Computed values

Task: estimate the DFT (r2SCAN) result for an O atom (bonded to 1 In, 1 Ga and 1 Zn; 2.94 Å from the defect) at interstitial H (charge -1; as a hydroxyl; nearest metals Zn at 2.3 Å, Zn at 2.5 Å, Ga at 2.6 Å, Ga at 2.6 Å and Zn at 2.7 Å) in In-Ga-Zn oxide (amorphous, 1:3:6 metal atomic ratio) (remark: not checked against measurements; a learned potential made the glass; it may ionize in a larger cell; metals trap two of the electrons, and in HSE06 such forms are almost never as stable as charge +1; without the cell's charged background, about 0.2 eV higher per unit of positive charge; with the core hole its sign may differ).
Answer: ΔEB(O 1s, initial state) with respect to the pristine-film O average 0.01 eV and O 1s BE shift (initial state only, same atom, defective minus pristine) -0.03 eV

Q: What does DFT (r2SCAN) give for an O atom (neighbours Ga at 1.88 Å (which has 4 O), Ga at 1.90 Å (4 O), Ga at 1.92 Å (5 O)) in amorphous GaZnO_x (Ga/Zn = 2/1) (melt-quench model no. 6, without defects) (remark: not checked against measurements; a learned potential made the glass)?
A: The ΔEB(O 1s, initial state) with respect to the pristine-film O average is 0.54 eV.

Q: What does DFT (r2SCAN) give for an O atom (bonded to 4 In; 3.66 Å from the defect) at interstitial H (charge -1; as a hydroxyl; nearest metals In at 2.3 Å, In at 2.7 Å, In at 2.7 Å, In at 2.8 Å and In at 3.1 Å) in a-In2O3 (remark: not checked against measurements; a learned potential made the glass; it may ionize in a larger cell; metals trap two of the electrons, and in HSE06 such forms are almost never as stable as charge +1; includes a lasting rearrangement of the glass; without the cell's charged background, about 0.2 eV higher per unit of positive charge; with the core hole its sign may differ)?
A: The ΔEB(O 1s, initial state) with respect to the pristine-film O average is -0.49 eV and the O 1s BE shift (initial state only, same atom, defective minus pristine) is -0.05 eV.

Task: estimate the DFT (r2SCAN) result for an O atom (bonded to 1 Ga and 3 Zn; to 1 In, 1 Ga and 2 Zn without the defect; 3.68 Å from the defect) at interstitial H (charge -1; as a hydroxyl; nearest metals Zn at 2.7 Å, Ga at 2.7 Å, Ga at 2.9 Å, In at 2.9 Å and Ga at 3.2 Å) in In-Ga-Zn oxide (amorphous, 1:3:2 metal atomic ratio) (remark: not checked against measurements; a learned potential made the glass; metals trap two of the electrons, and in HSE06 such forms are almost never as stable as charge +1; without the cell's charged background, about 0.2 eV higher per unit of positive charge; with the core hole its sign may differ).
Answer: ΔEB(O 1s, initial state) with respect to the pristine-film O average -0.03 eV and O 1s BE shift (initial state only, same atom, defective minus pristine) 0.18 eV

Q: What does DFT (r2SCAN) give for an O atom (bonded to 2 In and 2 Zn; 2.50 Å from the defect) at an O vacancy holding one H (charge +1; as H on metal; the missing O was bonded to 3 In and 1 Zn; nearest metals In at 1.8 Å, In at 2.0 Å, Zn at 2.2 Å, In at 2.4 Å and In at 3.4 Å) in amorphous InZnO_x (In/Zn = 5/1) (remark: not checked against measurements; a learned potential made the glass; includes a lasting rearrangement of the glass; without the cell's charged background, about 0.2 eV higher per unit of positive charge; with the core hole its sign may differ)?
A: The ΔEB(O 1s, initial state) with respect to the pristine-film O average is -0.19 eV and the O 1s BE shift (initial state only, same atom, defective minus pristine) is 0.20 eV.

Task: estimate the DFT (r2SCAN) result for an O atom (bonded to 1 In and 3 Ga; 2.90 Å from the defect) at an O vacancy with one H 2.9 Å away (charge -1; as H on metal; the missing O was bonded to 1 In and 2 Ga; the metals nearest to the vacant site are Ga at 1.4 Å, Ga at 1.6 Å, In at 2.2 Å, Ga at 2.8 Å and Ga at 3.5 Å) in In-Ga-Zn oxide (amorphous, 2:3:1 metal atomic ratio) (remark: not checked against measurements; a learned potential made the glass; metals trap two of the electrons, and in HSE06 such forms are almost never as stable as charge +1; without the cell's charged background, about 0.2 eV higher per unit of positive charge; with the core hole its sign may differ).
Answer: ΔEB(O 1s, initial state) with respect to the pristine-film O average 0.68 eV and O 1s BE shift (initial state only, same atom, defective minus pristine) 0.05 eV

Q: What does DFT (r2SCAN) give for an O atom (bonded to 4 In; 2.88 Å from the defect) at interstitial H (charge +1; as a hydroxyl; nearest metals Ga at 2.6 Å, In at 2.7 Å, In at 2.8 Å, In at 2.9 Å and Zn at 3.3 Å) in amorphous In-Ga-Zn oxide (In:Ga:Zn = 5:1:6) (remark: not checked against measurements; a learned potential made the glass; without the cell's charged background, about 0.2 eV higher per unit of positive charge; with the core hole its sign may differ)?
A: The ΔEB(O 1s, initial state) with respect to the pristine-film O average is -0.25 eV and the O 1s BE shift (initial state only, same atom, defective minus pristine) is -0.04 eV.

Q: What does DFT (r2SCAN) give for an O atom (bonded to 2 In and 1 Zn; 3.38 Å from the defect) at an O vacancy holding one H (charge -1; as H on metal; the missing O was bonded to 1 In, 1 Ga and 1 Zn; nearest metals Zn at 1.7 Å, In at 1.9 Å, Ga at 2.3 Å, Ga at 2.6 Å and Ga at 3.1 Å) in a-InGaZnO4 (remark: not checked against measurements; a learned potential made the glass; it may ionize in a larger cell; metals trap two of the electrons, and in HSE06 such forms are almost never as stable as charge +1; without the cell's charged background, about 0.2 eV higher per unit of positive charge; with the core hole its sign may differ)?
A: The ΔEB(O 1s, initial state) with respect to the pristine-film O average is -0.41 eV and the O 1s BE shift (initial state only, same atom, defective minus pristine) is -0.13 eV.